Crystal; System; Theory; Remark; Result
amorphous InGaO_x (In/Ga = 3/1); "O atom (bonded to 4 In; 3.76 Å from the defect) at interstitial H (charge -1; as H on metal; nearest metals Ga at 1.6 Å, In at 2.3 Å, In at 3.0 Å, Ga at 3.4 Å and In at 3.5 Å)"; LAK on r²SCAN geometries; "such values missed their lab check; a learned potential made the glass; usually not the lowest form at this charge; includes a lasting rearrangement of the glass"; ¹⁷O quadrupolar coupling constant C_Q -2.74 MHz
monoclinic ZrO2; substitutional tungsten on the zirconium site, charge +1, spin 1/2, about C1 symmetry, nucleus: W with 7 O at 1.91 to 2.24 Å, part of the defect and with the most spin; DFT-HSE06; "transition-metal guests' couplings missed their lab check; much of the isotropic part may be the PAW potential's error; the PAW potential made test molecules' isotropic parts too large; the orbital term is left out, and may be large; the isotropic part lacks core polarization; in a test radical the isotropic part was over 25% off the all-electron value"; isotropic hyperfine parameter a for ¹⁸³W -171 MHz
gas-phase abstraction reaction of SiH2Cl2 with GeH3 to give SiH2Cl and GeH3Cl; -; r²SCAN-D4//ωB97X-D3(BJ); -; H(products) − H(reactants) at 298 K 49.9 kJ/mol
COH adsorbed on the Si-terminated HfSi(210) surface (b < c < a); -; RPBE//rev-vdW-DF2; the same calculation in rev-vdW-DF2 missed its lab check; E_f [CH4(g)/H2O(g)/H2(g) reference] 2.54 eV